Relaxed structures from a DFT study of an SnS-type monolayer of GeS; at -2% biaxial strain

They can include metastable forms, forms that only their symmetry keeps from distorting, and reference structures, such as a clean host or a free molecule. Many lattices were held, and may come from another functional.

A free-standing sheet (2 Ge and 2 S atoms), relaxed in r2SCAN+rVV10:
4
Lattice="4.504 0 0 0 3.4642 0 0 0 17" pbc="T T F"
S 1.231 0 7.01
Ge 2.624 1.732 7.917
Ge 0.038 0 9.083
S 1.431 1.732 9.99

A free-standing sheet (2 Ge and 2 S atoms), relaxed in r2SCAN:
4
Lattice="4.5963 0 0 0 3.4646 0 0 0 17" pbc="T T F"
S 1.259 0 7.014
Ge 2.66 1.732 7.916
Ge 0.056 0 9.084
S 1.457 1.732 9.986

A free-standing sheet (2 Ge and 2 S atoms), relaxed in PBEsol:
4
Lattice="3.9508 0 0 0 3.6614 0 0 0 17" pbc="T T F"
S 1.058 0 6.973
Ge 2.361 1.831 7.864
Ge 3.924 0 9.136
S 1.276 1.831 10.027

A free-standing sheet (2 Ge and 2 S atoms), relaxed in LDA:
4
Lattice="3.8853 0 0 0 3.6406 0 0 0 17" pbc="T T F"
S 1.029 0 6.982
Ge 2.331 1.82 7.848
Ge 3.85 0 9.152
S 1.267 1.82 10.018
